Simulation summary

* ScTaS6 (Pm), neutral missing S atom (site 6 of 6), 32-atom cell, μi = μi(pure element): r²SCAN+D3(BJ) energy of formation 3.26 eV
* Ga2CO (P3m1): SevenNet-l3i5 (machine-learned potential) volume per atom 12.8 Å³/atom
* Cd3ZnS4 (P1): HSE06@PBE calculated largest energy gap near the Fermi level 2.322 eV, calculated HOMO-LUMO gap 2.322 eV
* MoNi (P4/nmm): PET-OMat-S (machine-learned potential) (remark: without LO-TO splitting) highest phonon wavenumber at q = 0 (without LO–TO splitting) 226 cm-1
* D024 HfPd3(0001) surface (P63/mmc), film thickness 7.0 Å: DFT-PBE work function 4.88 eV
* corundum-type In2O3 (R-3c), (0001) surface, 12.3 Å film: DFT-PBE E_vac − E_CBM 5.02 eV [measured: In2O3 (Ia-3): electron affinity = 4.45 eV]
* Hf3ZrO8 (Pmm2), In substituting for Hf (site 2 of 2), 1 in 6: DFT-PBEsol a-axis length 3.591 angstrom, b-axis length 7.195 angstrom, cell parameter along the c axis 5.132 angstrom, ⟨d⟩ from the doped site to its 4 NNs 2.102 angstrom, ΔV_atom/V_atom 1.676 %
* W3MoS8 (P-6m2), neutral missing W atom (site 1 of 2), calculated in a cell of 48 atoms: PBE+D3(BJ) average outward movement of the atoms coordinating the defect site -0.002 angstrom, greatest distance moved by any host atom 0.076 angstrom
* η-AuSn4 (Ccce), (001) surface, 6.6 Å film: r²SCAN+rVV10 (remark: doubtful: it includes the strain energy of another functional's geometry) γ_surf 0.57 J m-2
* Au (gold), (111) facet, film thickness 7.1 Å: DFT-PBE DOS near EF (about ±0.2 eV) 0.277 states/eV per atom
* ZnAs (Pbca), (010) surface, 3.7 Å film: DFT-PBE mean nearest-neighbour (NN) spacing 2.434 angstrom, film thickness measured between the outermost atomic centers 1.912 angstrom, minimum nearest-neighbour distance 2.434 angstrom
* L12 Pd3Fe (Pm-3m), neutral missing Fe atom, 32-atom supercell, Pd-rich conditions: DFT-PBEsol (remark: doubtful) energy of formation 1.03 eV
* Al3InN4 (Pm-3m), neutral missing N atom (next to 6 Al), calculated in a cell of 32 atoms: DFT-HSE06 calculated largest energy gap near the Fermi level 2.961 eV, calculated HOMO-LUMO gap 0.000 eV
* ZnAlInSe4 (I-4): DFT (LDA) directionally averaged hole effective mass (harmonic mean) 0.272 m0, G_VRH 24.02 GPa, modulus of elasticity (Hill average) 60.97 GPa, elastic tensor component C11 65.03 GPa, elastic tensor component C12 39.60 GPa, elastic tensor component C13 31.31 GPa
* CaIrO3 (Cmcm), neutral B interstitial, 30-atom cell: DFT-r2SCAN DOS near EF (about ±0.4 eV) 0.302 states/eV per atom, spin polarization ratio near the Fermi energy -19.53 %, maximum spin magnetic moment on a single atom 0.168 μB
* CuGaPCl (R3m): SevenNet-l3i5+D3(BJ) (machine-learned potential) frequency of the lowest Γ-point optical mode (negative values denote imaginary frequencies) 57.69 cm-1